DFT results

We ran r2SCAN on Na2C2O4N8·3H2O (C2, monoclinic) and found that its high-frequency dielectric constant is 2.86, its vibrational part of the static dielectric constant is 2.12, its n is 1.69, its birefringence is 0.647, its sub-bandgap reflectance is 0.066 and its electronic contribution to the polarizability is 23.7 Å³ per formula unit.
We ran r2SCAN and r2SCAN+rVV10 on AlInS2Se (Cmc2_1, orthorhombic) (remark: signs depend on the cell's orientation) and found that its electronic part of the linear electro-optic coefficient r23 is -0.51 pm/V, its electronic part of the linear electro-optic coefficient r33 is -1.01 pm/V, its electronic part of the linear electro-optic coefficient r13 is -0.94 pm/V, its electronic part of the linear electro-optic coefficient r42 is -0.43 pm/V and its electronic part of the linear electro-optic coefficient r51 is -0.94 pm/V.
When Cs2Mn3Se4 (Ibam) is calculated with r2SCAN+rVV10, the mass-specific isochoric heat capacity at 298 K is 0.289 J/(g K).
We ran r2SCAN+U on HfO4V (C2/m, monoclinic) (at 600 K) and found that its frequency ω at which the normalized cumulative κL of 100 nm grains reaches 50% is 69 1/cm and its frequency ω at which the normalized cumulative κL of 100 nm grains reaches 90% is 414 1/cm.
When Nd3MnAlS7 (P63) is calculated with r2SCAN (remark: 4f levels left out), the calculated smallest valence-to-conduction band separation at the same k-point is 2.02 eV.
We ran HSE06 + SOC on electron transport in BrNZn2 (Pna2_1, orthorhombic) and found that its Seebeck coefficient S at room temperature and doping concentration 1e+18 cm⁻³ is -310 μV K⁻¹, its Seebeck coefficient S at room temperature and doping concentration 1e+19 cm⁻³ is -133 μV K⁻¹ and its Seebeck coefficient S at room temperature and doping concentration 1e+20 cm⁻³ is -35 μV K⁻¹.
When Sr4HfZr3O12 (P-1) (at 300 K) is calculated with r2SCAN, the lattice thermal conductivity (kL) is 3.7 W m-1 K-1, the isotopically pure κph is 3.7 W m-1 K-1, the κ_lat (grain size 100 nm) is 2.8 W m-1 K-1, the phonon thermal diffusivity Dph is 1.5 mm²/s, the volumetric heat capacity at constant volume is 2.46 MJ/(m³ K) and the heat-capacity-weighted relative anharmonic linewidth (% of phonon frequency) is 3.0.
We ran r2SCAN on Cu3Se2Te2V (Cmm2, orthorhombic) (at 600 K) and found that its median heat-carrier MFP is 45 nm, its median group velocity of heat-carrying phonons is 1.8 km/s and its median relaxation time of heat-carrying phonons is 22 ps.
We ran r2SCAN + SOC on electron transport in As2Ta (C2/m, monoclinic) (remark: The undoped crystal's own electrons and holes change the coefficient by 10 μV/K or more up to 10²⁰ per cm³ at 300 K, up to 10²⁰ at 600 K and up to 10²⁰ at 900 K, and the second set's often at heavier doping and lower temperature too. Those values, of which some even have their sign reversed, hang on the overlap, and on giving electrons and holes the same relaxation time. r2SCAN can close a real gap. HSE06 gives these bands no gap) and found that its Seebeck coefficient S at T = 600 K and doping concentration 1e+18 cm⁻³ is -15 μV K⁻¹, its Seebeck coefficient S at T = 600 K and doping concentration 1e+19 cm⁻³ is -17 μV K⁻¹, its Seebeck coefficient S at T = 600 K and doping concentration 1e+20 cm⁻³ is -37 μV K⁻¹ and its Seebeck coefficient S at T = 600 K and doping concentration 1e+21 cm⁻³ is -52 μV K⁻¹.
We ran r2SCAN on NaCu3F7 (C2/c) (at 300 K) and found that its cubic anharmonicity of the forces at classical thermal amplitudes as a percentage of the harmonic term is 23, its % of heat-carrying phonon scattering from 4ph processes is 23 and its coherence contribution to lattice thermal conductivity in percent is 42.
When IrMgNi2O6 (R3, rhombohedral) (at 300 K) is calculated with r2SCAN+U, the lattice thermal conductivity κL in the a direction is 11 W m-1 K-1, the κL along b is 11 W m-1 K-1 and the phonon thermal conductivity parallel to c is 11 W m-1 K-1.
We ran r2SCAN+U on InO8P2V (C2/m, monoclinic) (at 600 K) and found that its lattice thermal conductivity along the a axis within a single 100 nm grain is 3.2 W m-1 K-1, its intragrain lattice thermal conductivity along b for a grain size of 100 nm is 5.4 W m-1 K-1 and its grain-interior phonon thermal conductivity parallel to c at 100 nm grain size is 3.3 W m-1 K-1.
We ran r2SCAN on TlPO4 (Cmcm) and found that its average self-force constant of Tl is 223 N/m, its average self-force constant of P is 936 N/m and its average self-force constant of O is 316 N/m.
When Ba3Bi2O6 (P-1, triclinic) is calculated with r2SCAN, the εs is 18.7.
When GeO8Si3 (P3_221, trigonal) is calculated with r2SCAN, the phonon contribution to the Helmholtz free energy (T = 50 K) is 99 meV/atom, the phonon contribution to the Helmholtz free energy (T = 100 K) is 98 meV/atom, the phonon contribution to the Helmholtz free energy (T = 200 K) is 91 meV/atom, the phonon contribution to the Helmholtz free energy (T = 298 K) is 78 meV/atom, the phonon contribution to the Helmholtz free energy (T = 600 K) is 10 meV/atom and the phonon contribution to the Helmholtz free energy (T = 1000 K) is -131 meV/atom.
We ran r2SCAN + SOC on electron transport in O9Sr4V2 (P-3c1, trigonal) (remark: The electrons are so heavy that they may hop rather than move in bands, which the calculation assumes) and found that its Seebeck coefficient S at T = 900 K and doping concentration 1e+18 cm⁻³ is -863 μV K⁻¹, its Seebeck coefficient S at T = 900 K and doping concentration 1e+19 cm⁻³ is -664 μV K⁻¹, its Seebeck coefficient S at T = 900 K and doping concentration 1e+20 cm⁻³ is -466 μV K⁻¹ and its Seebeck coefficient S at T = 900 K and doping concentration 1e+21 cm⁻³ is -268 μV K⁻¹.